Calculations on ordered ScTe₀.₅Se₀.₅ (No. 156) ([1-100] axis strained by -2.25%, remaining dimensions unchanged) with PBE+D3(BJ) yield a computed energy gap of 0.00 eV.